We ran TM on Rb incorporated on the Ba sublattice in Ag2AsBaBi in P4/nmm (on 1 of 8 sublattice sites) and found that its density of states within about 0.4 eV of the Fermi energy is 0.301 states/eV per atom.
When the neutral Hf vacancy (site 2 of 2) in HfN3NbTa in P3m1 (supercell size: 48 atoms) is calculated with r²SCAN, the density of states within about 0.4 eV of the Fermi energy is 0.251 states/eV per atom.
When a neutral Al-on-Cu antisite (next to 3 Al, 1 Co, 3 Cu and 4 Hf) in Hf2CoCu3Al2 in P3m1 (32-atom cell) is calculated with r²SCAN, the density of states within about 0.4 eV of the Fermi energy is 0.398 states/eV per atom.
We ran HSE06 on the neutral Cr vacancy (site 2 of 4) in Cr8GaTa3 in P3m1 (supercell size: 36 atoms) and found that its density of states within about 0.4 eV of the Fermi energy is 0.520 states/eV per atom.
When Au incorporated on the Pd sublattice (next to 4 Ag, 2 Nb and 6 Pd) in Ag2NbPd5 in I4/mmm (on 1 of 20 sublattice sites) is calculated with HSE06, the density of states within about 0.4 eV of the Fermi energy is 0.346 states/eV per atom.
We ran rMS-RPBEl on Co2HfSi2 in I4/mmm and found that its density of states within about 0.4 eV of the Fermi energy is 0.466 states/eV per atom.
We ran HSE06+D3(BJ) on a neutral native Pt interstitial in ordered PtSe1.6Te0.4 in P-3m1 (supercell size: 45 atoms) and found that its density of states within about 0.4 eV of the Fermi energy is 0.207 states/eV per atom.
We ran HSE06 on Ag4Ge8Hf3Nb in I4mm and found that its density of states within about 0.4 eV of the Fermi energy is 0.250 states/eV per atom.
We ran r²SCAN+rVV10 on AgGe2In3Y3 in P31m and found that its density of states within about 0.4 eV of the Fermi energy is 0.419 states/eV per atom.
When ordered TaW0.5Mo0.5N2 in P2/m is calculated with PBEsol, the density of states within about 0.4 eV of the Fermi energy is 0.390 states/eV per atom.
We ran v2-sregTM on W incorporated on the Mo sublattice in ordered MoAs0.5P0.5 in P-6m2 (on 1 of 18 sublattice sites) and found that its density of states within about 0.4 eV of the Fermi energy is 0.444 states/eV per atom.
When the neutral Mo vacancy (next to 2 Mo and 6 V) in Mo5V3 in Im-3m (supercell size: 32 atoms) is calculated with HSE06, the density of states within about 0.4 eV of the Fermi energy is 0.613 states/eV per atom.
When Ba incorporated on the La sublattice in BLaPt2 in P3212 (on 1 of 9 sublattice sites) is calculated with r²SCAN+SOC, the density of states within about 0.4 eV of the Fermi energy is 0.283 states/eV per atom.
We ran HSEsol on a neutral La-on-Rh antisite in LaRh2Zn3 in P6/mmm (36-atom cell) and found that its density of states within about 0.4 eV of the Fermi energy is 0.419 states/eV per atom.
We ran MGGAC on the neutral Ti vacancy in C6Ti2V3Zr in P-1 (supercell size: 24 atoms) and found that its density of states within about 0.4 eV of the Fermi energy is 0.295 states/eV per atom.
When Sr substituting for In in AuIn2 in Fm-3m (1 in 16) is calculated with r²SCAN, the density of states within about 0.4 eV of the Fermi energy is 0.327 states/eV per atom.
When a neutral Pt antisite on the Se site (site 1 of 4) in ordered PtS0.25SeTe0.75 in Pm (supercell size: 24 atoms) is calculated with HSE06, the density of states within about 0.4 eV of the Fermi energy is 0.190 states/eV per atom.
We ran r²SCAN+SOC on Ge3Si10Sn in R3m and found that its density of states within about 0.4 eV of the Fermi energy is 0.078 states/eV per atom.
We ran LDA on HfNZr2 in C2/m and found that its density of states within about 0.4 eV of the Fermi energy is 0.621 states/eV per atom.
We ran v2-sregTM on the neutral P vacancy (4-fold site) in Mo2P3 in P-6m2 (supercell size: 35 atoms) and found that its density of states within about 0.4 eV of the Fermi energy is 0.314 states/eV per atom.
We ran r²SCAN on Nb substituting for Ta in TaRhNiZn in I-4m2 (1 in 8) (remark: doubtful: the average over energy may be far from the value at the Fermi level itself, and can even change the other way) and found that its density of states within about 0.4 eV of the Fermi energy is 0.550 states/eV per atom.
When Pt incorporated on the Co sublattice in L12 Co3V (on 1 of 24 sublattice sites) is calculated with PBEsol, the density of states within about 0.4 eV of the Fermi energy is 0.970 states/eV per atom.
We ran HSE06 on Hg incorporated on the Ga sublattice in D03 Fe3Ga (dopant: Hg, 25%) (remark: doubtful: the average over energy may be far from the value at the Fermi level itself, and can even change the other way) and found that its density of states within about 0.4 eV of the Fermi energy is 0.382 states/eV per atom and its spin polarisation near the Fermi level is -37.38 %.
When a neutral Pt antisite on the Y site in Pt2YZn in P4/mmm (supercell size: 32 atoms) is calculated with r²SCAN, the density of states within about 0.4 eV of the Fermi energy is 0.285 states/eV per atom.